Simulation summary

Q: What does DFT (r2SCAN) give for Ga3BP4 in Pmm2?
A: The a-axis length is 3.671 Å, the unit-cell parameter b is 7.392 Å, the lattice constant c is 5.260 Å, the volumetric mass density is 4.001 g/cm³, the mean nearest-neighbor separation is 2.174 Å and the average distance from Ga to its 4 nearest neighbors is 2.337 Å.

Q: What does DFT (r2SCAN) give for ScRu3Sn2 in P-3m1?
A: The a-axis length is 4.516 Å and the lattice constant c is 11.04 Å.

Q: What does r²SCAN+D3(BJ) give for Sb3Se4 in R-3m?
A: The a-axis length is 4.199 Å and the lattice constant c is 37.17 Å.

Task: estimate the DFT (r2SCAN) result for BaSr3Zn2 in C2/m.
Answer: a-axis length 19.60 Å, unit-cell parameter b 4.507 Å and lattice constant c 13.85 Å

Task: estimate the DFT (r2SCAN) result for molybdenum-site ruthenium in scheelite-type barium molybdate(VI) in I41/a (substituted fraction x = 1/8).
Answer: a-axis length 5.611 Å, lattice constant c 12.77 Å, mean dopant–neighbour distance over the 4 closest atoms 1.772 Å and change in cell volume per atom -0.045 %

Q: What does DFT-PBEsol give for MnIr5 in P2/m?
A: The a-axis length is 4.638 Å, the unit-cell parameter b is 2.691 Å, the lattice constant c is 6.553 Å, the volumetric mass density is 20.63 g/cm³, the mean nearest-neighbor separation is 2.640 Å and the lattice parameter β (conventional cell) is 90.28 °.

Q: What does DFT (r2SCAN) give for gallium-site germanium in Ta10Ga6N in P-31m (substituted fraction x = 1/12)?
A: The a-axis length is 7.672 Å, the lattice constant c is 5.238 Å, the mean dopant–neighbour distance over the 12 closest atoms is 2.845 Å and the change in cell volume per atom is -0.042 %.

Q: What does DFT (r2SCAN) give for antimony-site selenium in Ga3NPSb in C2 (substituted fraction x = 1/5)?
A: The a-axis length is 5.347 Å, the unit-cell parameter b is 16.02 Å, the lattice constant c is 3.772 Å, the mean dopant–neighbour distance over the 4 closest atoms is 2.516 Å and the change in cell volume per atom is -1.080 %.

Task: estimate the DFT (r2SCAN) result for zinc-site silver in cubic zinc monoselenide (substituted fraction x = 1/16).
Answer: a-axis length 5.681 Å, mean dopant–neighbour distance over the 4 closest atoms 2.582 Å and change in cell volume per atom 0.818 %

Task: estimate the r²SCAN+D3(BJ) result for Sb substituting for Nb (8-fold site) in Nb5Se2 in I4/mmm (1 in 25).
Answer: a-axis length 3.365 Å, lattice constant c 23.10 Å, mean dopant–neighbour distance over the 8 closest atoms 2.915 Å and change in cell volume per atom 0.154 %

Task: estimate the DFT (r2SCAN) result for rhodium-site iron in Heusler LiRhGa2 (substituted fraction x = 1/8).
Answer: a-axis length 5.999 Å, mean dopant–neighbour distance over the 8 closest atoms 2.555 Å and change in cell volume per atom -0.409 %

Q: What does DFT (r2SCAN) give for LaPdGa2Al4 in P4/mmm?
A: The a-axis length is 4.279 Å and the lattice constant c is 8.224 Å.